- missing O atom near the interface of amorphous ZrO2 with amorphous Al2O3, layer: amorphous Al2O3, distance from interface 1: 0.1 Å, bonded atoms: 2 Al + 1 Zr: HSE06 (remark: one site in one model) spin-only total magnetic moment of the supercell, charge state 0 0.00 μ_B, minimum Al–Al distance across the vacancy (q = 0) 2.61 Å
- interstitial H near the interface of pseudomorphic Si on Si0.75Ge0.25(001), 4.1 Å into Si from interface 1, 2 Si bonds at q = +1, 1 Si bonds at q = -1: HSE06 (remark: one site in one model) spin-only total magnetic moment of the supercell, charge state 0 1 μ_B, closest-neighbor bond length of the H atom, to Si, charge state 0 1.633 Å, atomic charge of H in the intrinsic atomic orbital basis, charge state 0 -0.11 e, maximum on-site spin moment from Hirshfeld partitioning, on Si, charge state 0 0.18 μ_B
- H interstitial close to the Si(001)/HfSiO4 interface, 0.6 Å into the Si from interface 1, the upper (001) face of Si against HfSiO4, bonded to 1 O at charge +1, bonded to 2 Hf at charge -1: HSE06 (remark: one site in one model) spin-only total magnetic moment of the supercell, charge state 0 1 μ_B, closest-neighbor bond length of the H atom, to Si, charge state 0 1.573 Å, atomic charge of H in the intrinsic atomic orbital basis, charge state 0 -0.10 e, maximum on-site spin moment from Hirshfeld partitioning, on Si, charge state 0 0.18 μ_B
- V_O near the interfaces of a Hf0.5Zr0.5O2/SiO2 bilayer on Si(001), 1.7 Å deep in amorphous Hf0.5Zr0.5O2 from its first interface with SiO2, interface 2, site bonded to 3 Hf: HSE06 (remark: one site in one model) spin-only total magnetic moment of the supercell, charge state +1 1 μ_B, minimum Hf–Hf distance across the vacancy (q = +1) 3.32 Å, maximum on-site spin moment from Hirshfeld partitioning, on Hf, charge state +1 0.29 μ_B
- N-on-O substitution close to the Al2O3/Al0.25Ga0.75N(0001) heterointerface, 0.7 Å inside the amorphous Al2O3 from interface 1, where it meets the Ga face (0001) of Al0.25Ga0.75N, site with bonds to 2 Al and 1 Ga: HSE06 (remark: one site in one model) spin-only total magnetic moment of the supercell, charge state +1 0.00 μ_B, d(N–N), shortest bond of the N atom, q = +1 1.593 Å, atomic charge of N in the intrinsic atomic orbital basis, charge state +1 -0.66 e
- Ti on Ga's site with added H near the interface of amorphous Al2O3 on β-Ga2O3(-201), 2.3 Å inside β-phase Ga2O3 from interface #1: HSE06 (remark: one site in one model; its depth differs with its charge) spin-only total magnetic moment of the supercell, charge state +1 1 μ_B, maximum on-site spin moment from Hirshfeld partitioning, on Ti, charge state +1 0.87 μ_B
- V_O with added S near the a-HfO2/a-In2O3 interface, 2.4 Å into the a-In2O3 from interface 1: HSE06 (remark: one site in one model; the passivant doesn't stay bonded at the defect) spin-only total magnetic moment of the supercell, charge state +5 1 μ_B, closest-neighbor bond length of the S atom, to O, charge state +5 1.495 Å, atomic charge of S in the intrinsic atomic orbital basis, charge state +5 1.31 e, maximum on-site spin moment from Hirshfeld partitioning, on S, charge state +5 0.48 μ_B
- Ge_2O≡Ge• dangling bond with added SH, near the HfO2/Ge(001) interface, 0.3 Å inside the Ge from interface 2, where its bottom (001) surface meets HfO2: HSE06 (remark: one site in one model; the passivant also bonds to other atoms) spin-only total magnetic moment of the supercell, charge state +2 0.00 μ_B
- V_As–H complex near the pseudomorphic In0.5Ga0.5As/InP(001) interface, within In0.5Ga0.5As, 0.8 Å from interface no. 1: HSE06 (remark: one site in one model) spin-only total magnetic moment of the supercell, charge state -2 0.00 μ_B, closest-neighbor bond length of the H atom, to Ga, charge state -2 1.582 Å, atomic charge of H in the intrinsic atomic orbital basis, charge state -2 -0.11 e
- sulfur-vacancy–hydrogen complex near the interface of amorphous-Al2O3-capped monolayer MoS2, 1.5 Å from interface 1 in monolayer MoS2: HSE06+D3(BJ) (remark: one site in one model; the passivant doesn't stay bonded at the defect; its depth differs with its charge) spin-only total magnetic moment of the supercell, charge state +1 0.00 μ_B, closest-neighbor bond length of the H atom, to O, charge state +1 0.965 Å, atomic charge of H in the intrinsic atomic orbital basis, charge state +1 0.42 e
- single oxygen vacancy near the interface between (100)-oriented orthorhombic HfO2 and the amorphous SiO2 beneath it, 3.0 Å on the HfO2 (orthorhombic) side of interface 2, site bonded to 4 hafnium atoms: HSE06 (remark: one site in one model) spin-only total magnetic moment of the supercell, charge state +1 1 μ_B, minimum Hf–Hf distance across the vacancy (q = +1) 3.54 Å, maximum on-site spin moment from Hirshfeld partitioning, on Hf, charge state +1 0.21 μ_B
- interstitial O near the interface of amorphous Al2O3 on amorphous InGaZnO4, 1.5 Å into the amorphous InGaZnO4 from interface 2, bonded to 1 Al + 1 O at charge 0, bonded to 1 Al + 2 In at charge -2: HSE06 (remark: one site in one model) spin-only total magnetic moment of the supercell, charge state 0 0.00 μ_B, d(O–O), shortest bond of the O atom, q = 0 1.476 Å, atomic charge of O in the intrinsic atomic orbital basis, charge state 0 -0.50 e
- oxygen interstitial (O_i) in the vicinity of the monolayer MoS2/a-HfO2 interface, 0.1 Å into the monolayer MoS2 from interface 2, bonded to 3 Hf at charge +2, bonded to 3 Hf at charge -2: HSE06+D3(BJ) (remark: one site in one model; the defect moves or rebonds away from this site) spin-only total magnetic moment of the supercell, charge state +2 0.00 μ_B, closest-neighbor bond length of the O atom, to Hf, charge state +2 2.006 Å, atomic charge of O in the intrinsic atomic orbital basis, charge state +2 -0.78 e
- O vacancy with added F near the interface of SiO2 on the polar faces of Al0.25Ga0.75N, Al0.25Ga0.75N(0001) metal face/a-SiO2 interface 1, 1.0 Å into the SiO2: HSE06 (remark: one site in one model) spin-only total magnetic moment of the supercell, charge state 0 1 μ_B, closest-neighbor bond length of the F atom, to Si, charge state 0 1.746 Å, atomic charge of F in the intrinsic atomic orbital basis, charge state 0 -0.47 e, maximum on-site spin moment from Hirshfeld partitioning, on Ga, charge state 0 0.43 μ_B
- interfacial N dangling bond backed by three Ga, with F added, in HfO2/GaN(0001), depth 1.2 Å in the GaN, N-polar (000-1) face against HfO2, interface 2: HSE06 (remark: one site in one model; the passivant also bonds to other atoms) spin-only total magnetic moment of the supercell, charge state 0 0.00 μ_B, closest-neighbor bond length of the F atom, to N, charge state 0 1.474 Å, atomic charge of F in the intrinsic atomic orbital basis, charge state 0 -0.22 e
- interstitially incorporated O close to where the SiO2 film meets the 4H-SiC(11-20) substrate, 3.5 Å into amorphous SiO2 from interface 1, bonded to 1 O + 1 Si at charge +1 and to 2 Si at charge -2: HSE06 (remark: one site in one model) spin-only total magnetic moment of the supercell, charge state 0 0.00 μ_B, d(O–O), shortest bond of the O atom, q = 0 1.436 Å, atomic charge of O in the intrinsic atomic orbital basis, charge state 0 -0.49 e
- Sn on Zn's site with added H near the interface of amorphous Al2O3 on ZnO(11-20), within ZnO, 2.3 Å from interface no. 1: HSE06 (remark: one site in one model) spin-only total magnetic moment of the supercell, charge state +2 1 μ_B, maximum on-site spin moment from Hirshfeld partitioning, on Sn, charge state +2 0.34 μ_B
- O vacancy with added NH near the interface of amorphous HfO2 on single-layer WSe2, 2.0 Å into the a-HfO2 from interface 1: HSE06+D3(BJ) (remark: one site in one model; the passivant doesn't stay bonded at the defect) spin-only total magnetic moment of the supercell, charge state -1 1 μ_B, maximum on-site spin moment from Hirshfeld partitioning, on H, charge state -1 0.46 μ_B
- B on Si's site near the interface of SiO2 on Si0.75Ge0.25(001) strained to Si, 4-coordinated site (all O) in amorphous SiO2, 1.1 Å away from interface 1: HSE06 (remark: one site in one model) spin-only total magnetic moment of the supercell, charge state -1 0.00 μ_B, closest-neighbor bond length of the B atom, to O, charge state -1 1.454 Å, atomic charge of B in the intrinsic atomic orbital basis, charge state -1 0.66 e
- a Ga vacancy with added 3 H near the interface of SiO2 on the polar faces of GaN, 3.3 Å into the GaN from interface 1, the Ga face, (0001), of GaN against SiO2: HSE06 (remark: one site in one model) spin-only total magnetic moment of the supercell, charge state +1 1 μ_B, maximum on-site spin moment from Hirshfeld partitioning, on N, charge state +1 0.73 μ_B
- V_O near the a-SiO2/β-Ga2O3(-201) interface, 1.7 Å from interface 1 on the β-Ga2O3 side, 3-fold Ga-coordinated site: HSE06 (remark: one site in one model) spin-only total magnetic moment of the supercell, charge state +2 0.00 μ_B, minimum Ga–Ga distance across the vacancy (q = +2) 3.39 Å
- F on N's site with added H near the interface of Si3N4 on the polar faces of GaN, depth 6.1 Å in the GaN, Ga-polar (0001) face against Si3N4, interface 1: HSE06 (remark: one site in one model) spin-only total magnetic moment of the supercell, charge state +3 0.00 μ_B
- H interstitial close to the Si(110)/SiO2 interface, 4.4 Å from interface 1 in a-SiO2, bonded to 1 O for q = +1 and to 1 Si for q = -1: HSE06 (remark: one site in one model; its depth differs with its charge) spin-only total magnetic moment of the supercell, charge state +1 0.00 μ_B, closest-neighbor bond length of the H atom, to O, charge state +1 1.054 Å, atomic charge of H in the intrinsic atomic orbital basis, charge state +1 0.40 e
- extra H atom at an interstitial site near the amorphous La2O3/amorphous HfO2 interface, 1.2 Å from interface 1 in a-La2O3, bonded to 1 O for q = +1 and to 3 La for q = -1: HSE06 (remark: one site in one model) spin-only total magnetic moment of the supercell, charge state -1 0.00 μ_B, closest-neighbor bond length of the H atom, to La, charge state -1 2.446 Å, atomic charge of H in the intrinsic atomic orbital basis, charge state -1 -0.31 e
- Sb≡Si3 in place of •Si≡Si3 near the (001) Si/HfO2 interface, 0.6 Å below the upper HfO2/Si(001) interface (interface 1), in the Si: HSE06 (remark: one site in one model) spin-only total magnetic moment of the supercell, charge state 0 0.00 μ_B, closest-neighbor bond length of the Sb atom, to Si, charge state 0 2.565 Å, atomic charge of Sb in the intrinsic atomic orbital basis, charge state 0 0.02 e
- Ge dangling bond back-bonded to three Ge atoms near the SiO2/Ge(001) interface, 1.0 angstroms inside the germanium from interface 2: HSE06 (remark: one site in one model) spin-only total magnetic moment of the supercell, charge state -1 0.00 μ_B, d(Ge–Ge), shortest bond of the Ge atom, q = -1 2.531 Å, atomic charge of Ge in the intrinsic atomic orbital basis, charge state -1 -0.04 e
- Fe substituting for Zr in free-standing monolayer 1T-ZrS2: HSE06 (remark: such sites, shapes and spins missed their lab check) spin magnetic moment per supercell, charge state -2 4 μ_B, d_NN(Fe–S), q = -2 2.54 Å, Bader net charge on iron in charge state -2 1.19 e
- near-interface C_O after H addition in a stack of amorphous Al2O3 on (001)-oriented bixbyite In2O3, 0.4 Å into the a-Al2O3 from interface 1: HSE06 (remark: one site in one model) spin-only total magnetic moment of the supercell, charge state +2 1 μ_B, maximum on-site spin moment from Hirshfeld partitioning, on C, charge state +2 0.36 μ_B
- C replacing O, plus added H, near the interface of an amorphous HfO2 layer on amorphous InGaZn4O7, 0.2 Å into the a-HfO2 from interface 1: HSE06 (remark: one site in one model; the passivant doesn't stay bonded at the defect) spin-only total magnetic moment of the supercell, charge state +7 0.00 μ_B
- arsenic vacancy near the Al2O3/In0.5Ga0.5As(110) interface, 5.0 Å into the In0.5Ga0.5As from interface 1, the upper (110) face of In0.5Ga0.5As against Al2O3, site bonded to 2 Ga + 2 In: HSE06 (remark: one site in one model) spin-only total magnetic moment of the supercell, charge state -2 1 μ_B, minimum cross-vacancy Ga-In distance, q = -2 2.76 Å, maximum on-site spin moment from Hirshfeld partitioning, on In, charge state -2 0.20 μ_B
- single N atom on free-standing graphene with a 5-7-7-5 (Stone-Wales) defect, activated complex for permeation: RPBE-D3(0) on r²SCAN+rVV10 geometries (remark: bonds of the sheet break open) total spin magnetic moment 0.98 μ_B
- a C dangling bond (backed by three Si) with added OH near the interface of Al2O3 on 4H-SiC(0001), 1.0 Å into the 4H-SiC from interface 2, the C face, (000-1), of 4H-SiC against Al2O3: HSE06 (remark: one site in one model; involves a charge that breaks a bond of the interface's own; its depth differs with its charge) spin-only total magnetic moment of the supercell, charge state -2 0.00 μ_B